formula  symmetry  theory  V/N [Å³/atom]
Na3GaCr2O6  C2/m  r2SCAN+U  10
Cs3PmU2S6  C2/m  r2SCAN+rVV10  30
C30H24N4O2  P1  r2SCAN+rVV10  9
LaTi2Ir2  I4/mmm  r²SCAN  20
Ca2YMg2  Cmmm  r²SCAN  33
La4YAs5  I4/m  r2SCAN+rVV10  28
C18H26Mo4N6O14  P-1  r2SCAN+rVV10  9
ordered Zr0.5Ti0.5Pd  P21/m  r²SCAN  17
Y4Pd2O  P21/m  r²SCAN  24
Nb3Ga2C  P4132  r²SCAN  15
V5Mo4Rh  P4/mmm  r²SCAN  14
CaAgF3  Cmmm  r²SCAN  16